According to transition-state theory on HSE06-D3(BJ)//r2SCAN+rVV10, the reaction O-H* + MoO2Cl2 → O-MoO2Cl* + HCl at a full inhibitor layer of aniline (bound by aniline + OH* → C6H6N* + H2O; 4.2 per nm²), less one molecule per cell, on amorphous HfO2 with 6.7 OH per nm² (1.19 nm² cell, gas at 10 Pa) (remark: not checked against measurements; a higher saddle may lie on the way; one patch of a glass that a learned potential made; with estimated vibrations) has an Arrhenius activation energy of the surface reaction starting from the adsorbed state at 400 °C of 1.28 eV, a log10 of the rate constant from the adsorbed state in s⁻¹ at 400 °C of 3.6 and a log10 γ (γ = reaction probability per collision) at 400 °C of -5.2.

At the HSE06 level, isolated carbon adatom on an unsupported 2H-WSe$_{2}$ monolayer shows an equilibrium charge state at midgap of 0.00 e, a highest thermodynamically stable charge state of 1 e and a lowest thermodynamically stable charge state of 0.00 e.

At the r2SCAN+rVV10 level, gold cluster (n = 2) on a monolayer MoS$_{2}$ support (most stable flat-lying geometry) shows a closest Au···Au contact within the cluster of 2.55 angstrom, a minimum distance to surface S atoms of 2.50 angstrom, a net atomic charge summed over the cluster, Bader method of 0.05 e, a net Hirshfeld spin moment of the cluster of 0.0 Bohr magnetons and a binding energy of the cluster to the surface, relative to the free cluster in the same frozen geometry (positive if bound) of 1.16 eV.

At the PBEsol on HSE06 geometries level, a substitutional nitrogen impurity at the oxygen site (N$_\text{O}$) in GaInO$_{4}$Zn in P2/m (row-ordered Ga/Zn, q = 0, S = 1/2, O site coordinated by 2 Ga and 2 Zn (mean distance 2.03 Å), approximately Cs symmetry) shows a net spin magnetization summed over all Ga sites of -0.01 electrons, a net spin magnetization summed over all In sites of 0.00 electrons, a net spin magnetization summed over all N sites of 0.73 electrons, a net spin magnetization summed over all O sites of 0.23 electrons and a net spin magnetization summed over all Zn sites of 0.05 electrons.